Computed values

Formula; System; Functional; Remark; Result
adsorbed HCO on Mo(110) with preadsorbed CO at 7.1 per nm²; slab cell with a surface area of 1.12 nm²; optB88-vdW//rev-vdW-DF2; "the same calculation in rev-vdW-DF2 missed its lab check on clean surfaces; the layer rearranges into a higher form than its reference, and a lower one may exist"; "formation energy w.r.t. CH4(g) + H2O(g) + H2(g) 0.61 eV; change in adsorption energy relative to the clean surface (positive = weaker binding) 0.45 eV"
(101) face of α-cristobalite (SiO2) bearing 4.9 single silanols (≡Si–OH) per square nanometre; "reaction O-SiH3* + MeNH2 → O-SiH2(NHMe)* + H2 (co-reactant's ligand exchange; following O-H* + SiH3(NiPr2) → O-SiH3* + HNiPr2; the grafted Si is bonded to one O of the surface), A_cell = 1.63 nm²"; HSE06-D3(BJ)//r²SCAN+rVV10 with a CCSD(T) cluster correction; "r2SCAN+rVV10 missed its lab check on barriers; a higher saddle may lie on the way"; "reaction barrier with respect to the adsorbed initial state 1.55 eV; E(TS) − E(separated reactants) 0.67 eV; reverse activation energy relative to the adsorbed products 1.54 eV"
bare Cu(110); ordered monolayer of the thiol C18H38S (R-SH → RS* + ½ H2, R = octadecyl), 5.58 molecules per nm², 1 per cell; r²SCAN+rVV10 on rev-vdW-DF2 geometries; "this kind of calculation missed its lab check; without the metal adatoms that real thiolates bind; such changes were mostly too negative; a thicker slab binds a little more weakly"; ΔΦ -0.94 eV
m-HfO2; interstitial hydrogen atom complexed with a hafnium vacancy (H_i–V_Hf), total spin moment of 0 μB in the +1 charge state and 1 μB in the 0 charge state, with a metastable structure in the 0 charge state; DFT-r2SCAN; "from an extrapolated curve; such values missed their lab check"; lattice relaxation energy in charge state +1, starting from the relaxed structure of charge state 0 1.50 eV